[r2SCAN+rVV10 on rescaled r2SCAN geometries] TiSi2 (titanium disilicide) [Cmcm], interstitial Cl atom, most stable site, Cl next to 4 Si and 3 Ti, host Si displaced off the lattice sites, Cl taken from Cl2 gas (remark: not checked against measurements): solution energy (without zero-point energy) = 5.87 eV, solution energy (with zero-point energy from r2SCAN) = 5.93 eV
[DD-r2SCAN + one-dimensional multiphonon theory with HSE06 coupling] monoclinic hafnium dioxide, complex formed by a Mg substitutional on Hf and an interstitial H atom, net spin 1 μB at charge 0 and 0 μB at charge -1 (remark: one charge is never the lowest (negative U); the host also self-traps holes; from an extrapolated curve; near or past the s-wave limit, so it only shows fast capture; such values missed their lab check badly, and real capture can be far faster): direct multiphonon capture cross-section at 300 K (hole capture at charge -1) = 6.2e-13 cm²
[HSE06 hybrid DFT] θ-aluminium oxide, complex formed by a F substitutional on O and a Mg substitutional on Al, charge -1, spin 1/2, on the O site with 3 Al at a mean 1.83 Å and the Al site with 6 O at a mean 1.93 Å, about C1 symmetry, nucleus: Mg with 5 O at 1.97 to 2.16 Å and 1 F at 2.14 Å, part of the defect, 3.23 Å from the atom with the most spin (remark: this charge is never the stable one): quadrupole coupling eQVzz/h of ²⁵Mg = 11.1 MHz, field-gradient asymmetry η = 0.47, net spin on the atom (in its Voronoi cell) = 0.024 electrons, net s spin on the atom (in its PAW sphere) = 0.001 electrons, net p spin on the atom (in its PAW sphere) = 0.001 electrons, net d spin on the atom (in its PAW sphere) = 0.001 electrons
[transition-state theory with Eckart tunneling on PW6B95-D3(BJ)//ωB97X-D3(BJ)] the gas-phase insertion Pt(MeCp)(CH3)3 + GeH2 → Pt(GeH2CH3)(MeCp)(CH3)2 (remark: the same calculation in ωB97M-V missed its lab check on rates; part of the path wasn't followed, so the barrier may be higher; overstated, as the saddle lies below the reactants; may be far slower at low pressure): log10 of the rate constant in cm³ molecule⁻¹ s⁻¹ (100 °C, high-pressure limit) = -12.9, log10 of the rate constant in cm³ molecule⁻¹ s⁻¹ (200 °C, high-pressure limit) = -13.2, log10 of the rate constant in cm³ molecule⁻¹ s⁻¹ (300 °C, high-pressure limit) = -13.3, log10 of the rate constant in cm³ molecule⁻¹ s⁻¹ (400 °C, high-pressure limit) = -13.4
[DFT (PBEsol)] 6-atom aluminum cluster on the bare (110) surface of rutile TiO2, unreacted with the surface (remark: the same calculation in r2SCAN+rVV10 missed its lab check; a much lower form counts as reacted only by a slightly stretched bond; rests on an intact structure that is metastable against reacting with the surface; the program warned about an electronic state; depends on the slab's thickness; the flat form isn't level): energy of the heaped or upright form less the flat-lying form = -1.65 eV
[PBEsol ΔSCF on HSE06 geometries] HfO2/SiO2/strained-Si0.75Ge0.25(001) stack (Si in-plane lattice parameter), Si atom (bonded to 1 H at 1.48 Å, 2 Si at 2.34 to 2.36 Å and 1 Ge at 2.39 Å; bonded to the added H; 1.5 Å into the Si0.75Ge0.25 from the Si0.75Ge0.25/SiO2 interface at the channel's upper face) at a Si vacancy with added 3 H (charge 0; spin moment 1 μB; 2.9 Å into the Si0.75Ge0.25 from the Si0.75Ge0.25/SiO2 interface at the channel's upper face) in a stack (remark: atoms' shifts narrowly missed their lab check; one small model of the interface; the alloy is an ordered stand-in; the mean of any spin-split line; the frozen core made Si's shifts 12% too large in test molecules): core-level Si 2p binding-energy shift (relative to the same atom without the defect) = -0.12 eV
[LAK ΔSCF on r2SCAN geometries] amorphous In-Ga-Zn oxide (In:Ga:Zn = 1:2:1), O atom (neighbours Ga at 1.94 Å (which has 4 O), Ga at 2.12 Å (5 O), In at 2.15 Å (6 O), In at 2.30 Å (4 O); 2.18 Å from the defect) at an O vacancy with one H 3.5 Å away (charge -1; as H on metal; the missing O was bonded to 1 In and 2 Ga; the metals nearest to the vacant site are In at 1.5 Å, Ga at 1.7 Å, In at 2.6 Å, Ga at 2.9 Å and Ga at 3.2 Å) (remark: not checked against measurements; a learned potential made the glass; metals trap two of the electrons, and in HSE06 such forms are almost never as stable as charge +1; without the cell's charged background, about 0.2 eV higher per unit of positive charge): core-level O 1s binding-energy shift (relative to its element's mean in the defect-free film) = -1.30 eV
[r2SCAN-D4/SMD//B3LYP-D4] wet-etch step in which aqueous H3O⁺ cleaves the Si-Si bond of the Si cluster model SiH(SiH3)F-SiH3 by acid hydrolysis, 3 further explicit waters, etchant at 1 mol/L, associative path (remark: this method missed its lab check; probably too high, as the hydronium must stay beside the bond): Gibbs energy of the reactant complex relative to the separated reactants (25 °C) = 37.1 kJ/mol, Gibbs energy of the intermediate relative to the separated reactants (adduct, 25 °C) = 63.4 kJ/mol, Gibbs energy of the second transition state relative to the separated reactants (Si-Si breaks and 2 H transfers, 25 °C) = 150.2 kJ/mol, Gibbs energy of the product complex relative to the separated reactants (25 °C) = -51.7 kJ/mol